First-principles data

crystal; space group; system; functional; remark; result
Rh(111) clean surface; -; "reaction F* + H* → HF (ligand's removal by adsorbed hydrogen; following HF → F* + H*), 0.99 nm² cell"; RPBE//r2SCAN+rVV10; "not checked against measurements; its electronic state is in doubt; r2SCAN+rVV10's magnetism here may be an artefact"; "reaction barrier 0.65 eV; reverse barrier from the adsorbed products 0.70 eV"
gas-phase dissociation SiMe2(OtBu) → SiMe(OtBu) + CH3; -; -; ωB97M-V//ωB97X-D3(BJ); not checked against measurements; dissociation energy at 0 K 2.09 eV
SbF4 → SbF3 + F (gas phase); -; -; r2SCAN-D4//ωB97X-D3(BJ); not checked against measurements; dissociation energy at 0 K 1.88 eV
amorphous Si3N4 with 4.3 NH2 and 4.3 NH per nm²; -; "reaction N-H* + Ru(EtCp)2 → N-Ru(EtCp)* + EtCpH (Ru(EtCp)2 = bis(ethylcyclopentadienyl)ruthenium) at a full inhibitor layer of methanesulfonic acid (bound by MeSO3H + NH2* → CH3SO3* + NH3; 3.4 per nm²), 1.16 nm² cell, gas at 10 Pa"; transition-state theory on ωB97M-V//r2SCAN+rVV10; "not checked against measurements; a higher saddle may lie on the way; its edge-sharing tetrahedra may be unusually reactive; one patch of a glass that a learned potential made; the slab has a lower form; with estimated vibrations"; "log10 of net reaction events per site per second at 150 °C, disregarding competing reactions -45.7; log10 of net reaction events per site per second at 250 °C, disregarding competing reactions -37.2; log10 of net reaction events per site per second at 350 °C, disregarding competing reactions -31.4"
interstitial H in amorphous In-Zn oxide (In:Zn = 1:5); -; 150-atom sample no. 5; HSE06 + transition-state theory with r2SCAN prefactors; "a learned potential made the glass; the activation energy is too high, to judge by measurements"; "log10 D (cm²/s) at 100 °C, q = +1 -17.2; log10 D (cm²/s) at 200 °C, q = +1 -13.7; log10 D (cm²/s) at 300 °C, q = +1 -11.4; log10 D (cm²/s) at 400 °C, q = +1 -9.7"
low-density amorphous InGaZnO4 (5.24 g/cm³); -; "O atom (bonded to 2 In and 1 Ga; 3.49 Å from the defect) at an O vacancy (charge 0; the missing O was bonded to 2 In and 1 Ga; nearest metals In at 1.7 Å, In at 1.8 Å, Ga at 2.2 Å, Ga at 2.9 Å and In at 3.4 Å)"; r2SCAN; "not checked against measurements; a learned potential made the glass; with the core hole its sign may differ"; "O 1s binding energy shift in the initial-state approximation, relative to the O mean in the pristine film -0.63 eV; initial-state contribution to the O 1s binding energy shift, referenced to the same atom with no defect present -0.50 eV"
dissociation of adsorbed NiF into adsorbed Ni and F on Si-terminated NiSi2(111); -; -; rev-vdW-DF2; "this method missed its lab check; the saddle is mainly another motion than the bond's breaking"; activation energy (E_a) relative to the adsorbed reactant state 0.01 eV
production of SiCl3⁻ plus SiCl by dissociative attachment of a free electron to vapor-phase Si(SiCl3)Cl; -; -; CCSD(T)//ωB97X-D3(BJ); not checked against measurements; thermodynamic energy threshold E_thr at 0 K -0.35 eV
gaseous GeH2(SiH3)⁺; -; singlet, cation of: dihydrido(silyl)germanium; ωB97X-D3(BJ); -; "net atomic charge of germanium in the Hirshfeld scheme 0.64 e; Hirshfeld net atomic charge of each hydrogen atom bonded only to the central germanium atom 0.02 e; Hirshfeld charge on SiH3 0.32 e"
Me3Al on the unpassivated Ti(0001) surface; -; coverage 0.84 per nm², intact; r2SCAN+rVV10; "the slab's magnetism is unchecked; the slab's magnetism is probably much exaggerated; at best metastable, as a reacted form is lower in r2SCAN+rVV10"; "ΔWF on adsorption -0.15 eV; size of the Hirshfeld-partitioned spin moment on the adsorbed species 0.30 Bohr magnetons"
gas-phase reaction Si(CH3)3(N(C(CH3)(NCH(CH3)2))(CH(CH3)2)) → CH3CH(CH3)NC(CH3)NC(CH3)CH3 + SiH(CH3)3; -; -; r2SCAN+rVV10//PBE0-D3(BJ); not checked against measurements; molar enthalpy of reaction at 298 K 122.1 kJ/mol
MoONCl2* → MoONCl* + Cl* on the Mo/N-terminated β-Mo2N(001) surface; -; -; rev-vdW-DF2; this method missed its lab check; activation energy (E_a) relative to the adsorbed reactant state 0.15 eV
Si(001) 2×1 surface, H-terminated away from the reaction site, with one As atom immediately beneath the site; -; reaction SiH2Cl2(g) → SiH2Cl* + Cl* (dissociative adsorption) at the two atoms of one dimer (bare Si and bare Si), 2.36 nm² cell; transition-state theory on rev-vdW-DF2//r2SCAN+rVV10; "r2SCAN+rVV10 missed its lab check on barriers; a barrierless path may exist"; "log10 of the number of barrier crossings per second per free site from the gas at 1 Torr, 400 °C 1.3; log10 of the number of barrier crossings per second per free site from the gas at 1 Torr, 600 °C 1.3; log10 of the number of barrier crossings per second per free site from the gas at 1 Torr, 800 °C 1.4; log10 of the number of barrier crossings per second per free site from the gas at 1 Torr, 1000 °C 1.5; log k (base 10, s⁻¹) referenced to the adsorbed state, T = 400 °C 9.6; log k (base 10, s⁻¹) referenced to the adsorbed state, T = 600 °C 10.1"
Ti(N(CH3)2)CpN adsorbed on N/Ti-terminated TiN(100); -; -; optB88-vdW//rev-vdW-DF2; the same calculation in rev-vdW-DF2 missed its lab check; formation energy (reference phases: Ti(s), CH4(g), NH3(g), H2(g)) 3.80 eV
gaseous W(NtBu)2(NMe2); -; name: bis(tert-butylimido)(dimethylamido)tungsten; ωB97X-D3(BJ); -; zero-point vibrational energy 9.179 eV
disordered RuO2 layer on Ru(0001), with 3.8 OH per nm² (a model of ruthenium's native oxide); -; "reaction Ru(tmm)(CO)3 → Ru(tmm)(CO)2* + CO (Ru(tmm)(CO)3 = tricarbonyl(trimethylenemethane)ruthenium) at a full inhibitor layer of bis(dimethylamino)dimethylsilane (bound by SiMe2(NMe2)2 + H* → SiC4H12N* + C2H7N; 1.9 per nm²), less one molecule per cell,, 1.57 nm² cell, gas at 10 Pa"; transition-state theory on r2SCAN+rVV10; "not checked against measurements; an unconfirmed saddle; one patch of a glass that a learned potential made; with estimated vibrations"; "lg(A/s⁻¹) for the forward reaction of the adsorbed reactant, T = 250 °C 12.4; base-10 logarithm of the unimolecular rate constant from the adsorbed state in s⁻¹ at 250 °C -3.6"
am-HfO2 with a surface OH concentration of 6.7 per nm²; -; "Sn atom (in C8H25N4Sn; bonded to 4 N, and to 2 O of the surface) of reacted Sn(NMe2)4 (turned into C8H25N4Sn (with H from the slab, on Hf and O)), coverage 0.84 per nm²"; r2SCAN on r2SCAN+rVV10 geometries; "one small patch, and a learned potential made the glass; other products may be lower"; "Bader effective charge of tin in the ground state 2.30 e; Bader charge of Sn with the core hole (hole charge included) 2.52 e; Bader electrons gained by the adsorbate upon core-hole creation (overestimates the charge transfer) 0.23"
LuRu; Pm-3m; -; LAK; not checked against measurements; resistivity–mean free path product, constant-λ approximation 7.31 ×10⁻¹⁶ Ω m²
bare Cu(111); -; "surface Cu atom (bonded to 9 Cu, and to 2 F of the adsorbate; 0.1 Å above the adsorbate-free surface's top heavy atom) beside reacted F2 (split into 2 × F (on Cu)), coverage 1.14 per nm²"; r2SCAN on r2SCAN+rVV10 geometries; other products may be lower; "Bader effective charge of copper in the ground state 0.32 e; Bader charge of Cu with the core hole (hole charge included) 0.82 e"
bare Ru(0001) surface; -; "reaction hexyne → C6H9* + H* (by C-H scission; hexyne = 3-hexyne), 1.01 nm² cell, gas at 10 Pa"; transition-state theory on r2SCAN+rVV10; "this method missed its lab check on sticking probabilities; assumes that the H is carried off"; "log10 of net reaction events per site per second at 150 °C, disregarding competing reactions 4.5; log10 of net reaction events per site per second at 250 °C, disregarding competing reactions 4.4; log10 of net reaction events per site per second at 350 °C, disregarding competing reactions 4.4; log10 of net reaction events per site per second at 450 °C, disregarding competing reactions 4.3"
H_i defect in amorphous In-Ga-Zn oxide, cation ratio In:Ga:Zn = 3:2:1; -; charge -1, with H bonded to Ga at 1.81 Å, In at 1.95 Å, and 2.40 Å from the nearest O; r2SCAN; "a learned potential made the glass; this method's wavenumbers just missed their lab check"; "maximum harmonic vibrational wavenumber of H 1457 cm⁻¹; q_Bader(H) -0.51 e"
rupture of the silicon–silicon bond in a Si(SiH3)2(OH)-SiH3 cluster representing silicon by HF together with acetic acid in aqueous medium; -; 3 further explicit waters, etchant at 1 mol/L, its parts already together, associative path; LC-ωPBE-D3(BJ)/SMD//B3LYP-D4; this method missed its lab check; "Gibbs free energy of activation ΔG‡ at 25 °C for the greatest climb from the reactants or any previously reached minimum 101.4 kJ/mol; decadic logarithm of the Eyring–Polanyi rate per bond in s⁻¹ at 25 °C with the pre-formed etchant complex at 1 mol dm⁻³ -5.0"
gaseous CoO; -; -; ωB97M-V//PBE0-D3(BJ); -; ground-state 2S+1 4
amorphous SiO2 film surface with an areal OH density of 4.1/nm²; -; full inhibitor layer of (dimethylamino)dimethyl(octyl)silane (bound by SiMe2(nOct)(NMe2) + H* → SiC10H23* + C2H7N), 1.45 nm² cell, 2.8 molecules per nm²; ωB97M-V//r2SCAN+rVV10; "r2SCAN+rVV10 missed its lab check on layers' densities and losses; one patch of a glass that a learned potential made; the slab has a lower form"; "mean reaction energy per molecule -1.33 eV; reaction energy of putting back the most weakly held molecule -1.48 eV"